With B3LYP-D4/C-PCM with 12 explicit outer waters, we obtain for aqueous [Zr(NH2O)(OH)3(H2O)2] (pentagonal bipyramidal, singlet, ligand bound by 1 O on N and 1 amine N; ligand, in any protonation state: hydroxylamine) a mean bond length from Zr to the ligand's O on N of 2.090 Å, a mean coordination bond length ⟨Zr–N(amine)⟩ of 2.255 angstrom, a mean zirconium–oxygen distance for coordinated OH⁻ of 2.082 angstrom, an average Zr–OH₂ bond length of 2.337 angstrom, a number of solute–outer water hydrogen bonds with the solute as donor of 7 and a number of H-bonds accepted by the solute from the outer waters of 7.
Calculations on [Zr(C2H4NO2)(OH)3(H2O)]⁰(aq) (octahedral, singlet, ligand bound by 1 O on N and 1 carbonyl O, protonated at amide N; ligand, in any protonation state: acetohydroxamate) with B3LYP-D4/C-PCM with 12 explicit outer waters yield a mean bond length from Zr to the ligand's O on N of 2.211 Å, a mean bond length from Zr to the ligand's carbonyl O of 2.233 Å, a mean zirconium–oxygen distance for coordinated OH⁻ of 2.018 angstrom, an average Zr–OH₂ bond length of 2.328 angstrom, a number of solute–outer water hydrogen bonds with the solute as donor of 5 and a number of H-bonds accepted by the solute from the outer waters of 4.